Calculated properties

According to r2SCAN+rVV10 with PBEsol's Born charges and ε∞, SrTiO3 (perovskite, 8 f.u. cell, 4 Ba in place of Sr) (one quasi-random cell, (001) film clamped to the lattice of SrMoO3, space group Cc, pseudocubic axes a ≤ b, single domain at 0 K and fixed strain) (remark: this method missed its lab check; functionals disagree over twofold along one direction; for one orientation of the dopants; the cell is polar, so this may be a frozen ferroelectric's response; omits the quantum motion that keeps real SrTiO3 non-polar) has a directionally averaged static relative permittivity εr of 129, a static k value in the film thickness direction of 218, an a-axis static dielectric constant of 83.8, a static relative permittivity along the b axis of 83.8 and a static permittivity parallel to the c axis of 218.